First-principles data

r²SCAN gives cubic Laves phase HfNi2 a shortest Ni–Ni bond length of 2.43 Å and a shortest Hf–Ni bond length of 2.85 Å.
HSE06 predicts that the sulfur–oxygen complex (S_C–O_C) in carbon in Fd-3m, no. 227 (remark: O_C–S_C(-2) has rearranged away from the named sites; shallow levels aren't counted) has a minimum stable charge of -2 e.
r2SCAN+rVV10 predicts that Nb2 Te6 Ti1 in C2/m, no. 12 has an energy of exfoliation of 23.4 meV/Å², an energy per atom required to isolate a layer from the bulk of 94 meV/atom, a N(EF) of the monolayer of 0.32 per eV per atom, a work function W of the 2D sheet of 4.89 eV and a single-layer total magnetization of 1.64 μB per formula unit.
r²SCAN gives the (010) surface of Sc4GeTe3 in Cmmm (ending in Sc2GeTe over Sc) an electron work function of 3.61 eV.
r2SCAN+rVV10 predicts that a chemically disordered alloy of As1.533Bi0.467Te3 in R-3m, no. 166 has a volume of 30.6 Å^3/atom.
HSE06 gives a chemically disordered alloy of YMn0.75Ti0.25O3 in Pnma, no. 62 a computed band gap of 1.77 eV.
r2SCAN+rVV10 gives Ge3 Sn1 Te4 (010) in Pmn2_1, no. 31 (terminated by 2 Ge over SnTe4, from the bulk band edges) an EA of 3.74 eV.
HSE06 predicts that Ag2 P2 S11 Ti2 (001) in Pnma, no. 62 (terminated by 2 S over 2 Ag, from the bulk band edges) has an EA of 4.64 eV.
r²SCAN predicts that a self-trapped hole polaron in Ba2 Ge1 in Pnma, no. 62 (remark: no self-trapped carrier was found) has a polaron self-trapping energy of 0.00 eV.
r2SCAN with HSE06 band edges gives a beryllium substitutional on boron in B1 Ca3 N3 in P4/mmm, no. 123 (at the allowed chemical potentials that minimize its formation energy) a formation energy E_f of the defect with charge 0 for a Fermi level at the top of the valence band of 0.49 eV and a formation energy E_f of the defect with charge -1 for a Fermi level at the top of the valence band of 0.54 eV.
r²SCAN gives a chemically disordered alloy of ZnGeP1.5As0.5 in I-42d, no. 122 an average zinc–arsenic nearest-neighbour (NN) separation of 2.44 Å, an average zinc–phosphorus nearest-neighbour (NN) separation of 2.36 Å, an average germanium–arsenic nearest-neighbour (NN) separation of 2.42 Å and an average germanium–phosphorus nearest-neighbour (NN) separation of 2.34 Å.
r²SCAN predicts that P1 W3 (100) in I-42m, no. 121 (terminated by W over P, 2 W and 2 W) has a tensile surface stress τ averaged over in-plane directions of -0.4 N/m.